{"compound": "RhKF6", "space_group": "#148", "method": "WC", "density of states N(E) averaged over approximately EF ± 0.2 eV [states/eV per atom]": 0.826, "spin polarization around the Fermi energy [%]": -99.99, "largest single-site spin moment (m_max) [μB]": 1.190}
{"compound": "Sn4Rh4CaSr", "space_group": "#65", "system": "-1.5% uniaxial strain parallel to [001]", "method": "GGA-PBEsol", "density of states N(E) averaged over approximately EF ± 0.2 eV [states/eV per atom]": 0.394, "E_strain [meV/atom]": 1.948, "σ (uniaxial, tension positive) [GPa]": -1.861}
{"compound": "ZnAu2Ni", "space_group": "#99", "method": "LDA", "density of states N(E) averaged over approximately EF ± 0.2 eV [states/eV per atom]": 0.435, "mean carrier speed at the Fermi energy [10⁵ m/s]": 6.834}
{"compound": "rock-salt vanadium monocarbide", "method": "rVV10", "density of states N(E) averaged over approximately EF ± 0.2 eV [states/eV per atom]": 0.593, "mean carrier speed at the Fermi energy [10⁵ m/s]": 4.491}
{"compound": "Zr3MgN", "space_group": "#47", "method": "GGA-PBEsol", "density of states N(E) averaged over approximately EF ± 0.2 eV [states/eV per atom]": 0.580, "GH [GPa]": 38.53, "Young's modulus (Voigt–Reuss–Hill average) [GPa]": 102.5, "polarization-averaged intraband plasma energy [eV]": 3.417, "(ρλ)_avg over directions [10⁻¹⁶ Ω m²]": 17.88, "ν_VRH": 0.330}
{"compound": "ZnCs2F5", "space_group": "#123", "system": "-2% biaxial strain parallel to (001)", "method": "r²SCAN", "remark": "doubtful: the average over energy may be far from the value at the Fermi level itself, and can even change the other way", "density of states N(E) averaged over approximately EF ± 0.2 eV [states/eV per atom]": 0.849}
{"compound": "ZnAg2Au", "space_group": "#123", "method": "r2SCAN+SOC", "density of states N(E) averaged over approximately EF ± 0.2 eV [states/eV per atom]": 0.272}
{"compound": "InGeTe2", "space_group": "#166", "system": "+3% biaxial strain parallel to (0001)", "method": "BEEF-vdW", "density of states N(E) averaged over approximately EF ± 0.2 eV [states/eV per atom]": 0.505, "mean carrier speed at the Fermi energy [10⁵ m/s]": 6.524, "E_strain [meV/atom]": 8.163, "average in-plane normal stress (+ tensile, − compressive) [GPa]": 1.417}
{"compound": "Pt3CaB", "space_group": "#99", "method": "GGA-PBEsol", "density of states N(E) averaged over approximately EF ± 0.2 eV [states/eV per atom]": 0.335, "GH [GPa]": 38.80, "Young's modulus (Voigt–Reuss–Hill average) [GPa]": 108.5, "elastic stiffness coefficient c11 [GPa]": 249.0, "elastic stiffness coefficient c12 [GPa]": 145.2, "elastic stiffness coefficient c13 [GPa]": 143.8}
{"compound": "LaCuAl6", "space_group": "P4/mmm", "method": "r²SCAN", "density of states N(E) averaged over approximately EF ± 0.2 eV [states/eV per atom]": 0.239, "GH [GPa]": 48.09, "Young's modulus (Voigt–Reuss–Hill average) [GPa]": 120.8, "elastic stiffness coefficient c11 [GPa]": 119.5, "elastic stiffness coefficient c12 [GPa]": 54.81, "elastic stiffness coefficient c13 [GPa]": 60.97}
{"compound": "Al4FeMn3", "space_group": "#123", "system": "+1.5% biaxial strain parallel to (110)", "method": "LDA", "density of states N(E) averaged over approximately EF ± 0.2 eV [states/eV per atom]": 0.839, "spin polarization around the Fermi energy [%]": -43.91, "largest single-site spin moment (m_max) [μB]": 1.935}
{"compound": "rock-salt titanium mononitride", "space_group": "#225", "lab value": "plasma energy 7 eV", "method": "r2SCAN+D3(BJ)", "density of states N(E) averaged over approximately EF ± 0.2 eV [states/eV per atom]": 0.398, "mean carrier speed at the Fermi energy [10⁵ m/s]": 7.420, "polarization-averaged intraband plasma energy [eV]": 7.963, "(ρλ)_avg over directions [10⁻¹⁶ Ω m²]": 5.934}